lead hafnium titanium oxide (Pb₂HfTiO₆) [R3m, rhombohedral]
functional: DFT-PBEsol
mean electron effective mass: 1.18 electron masses

yttrium scandium gallium nitride (YScGaN₃) [C2/m, monoclinic], at the lattice parameters of YScAlN₃
functional: optB88-vdW
mean electron effective mass: 0.35 electron masses

GeSi₂O₆ [C2, monoclinic], uniaxial strain ∥ [100]: +2.4%, transverse dimensions constant
functional: DFT-PBEsol
mean electron effective mass: 0.53 electron masses

Ge2HfTiO6 [I4mm], at 6 GPa
functional: DFT (LDA)
mean electron effective mass: 0.44 electron masses

Zr₂TiGeO₈ [Cm, monoclinic]
functional: DFT-PBEsol
mean electron effective mass: 1.63 electron masses

Cd5HgTe6 [P3m1]
functional: DFT-PBE
mean electron effective mass: 0.04 electron masses

Al₃As₂Sb [I-4m2, tetragonal], [001] axis strained uniaxially by +1.5%
functional: DFT-PBE
mean electron effective mass: 0.10 electron masses

cesium lithium chromium oxide (CsLiCrO₄) [F-43m, cubic], under biaxial strain of +3% in the (111) plane
functional: r²SCAN+rVV10
mean electron effective mass: 3.61 electron masses